First-principles data

At the harmonic transition-state theory on optB88-vdW//rev-vdW-DF2 level, CH₃CH(CH₃)OH(a) → CH₃CH(CH₃)O(a) + H(a) on Ru(0001) precovered with 1.3 hexafluoroacetylacetonato ligands/nm² (1.59 nm² cell, hfac: hexafluoroacetylacetonate) (remark: the same calculation in rev-vdW-DF2 missed its lab check on clean surfaces' barriers; the barrier may be too high, as the path starts above the reactants' lowest state; may be too fast, as any rise to the separated fragments isn't counted) shows a log₁₀ of the forward rate constant kf (s⁻¹) at 200 °C of 3.5, a log₁₀ of the forward rate constant kf (s⁻¹) at 300 °C of 5.2 and a log₁₀ of the forward rate constant kf (s⁻¹) at 400 °C of 6.4.
At the PBE0-D3(BJ)/SMD//B3LYP-D4 with 12 explicit outer waters level, ligand exchange between [WO₂(C₂O₄)(OH)(H₂O)]⁻ and C₂H₂O₄ yielding [WO₂(C₂HO₄)(C₂O₄)(H₂O)]⁻ and H₂O in aqueous solution (ligand, in any protonation state: oxalate) (remark: not checked against measurements, and ωB97M-V/SMD's mean absolute error on binding constants is 2.5 log units; a structure keeps a stray imaginary mode; a species may have a lower form) shows a log K at 25 °C of -8.1.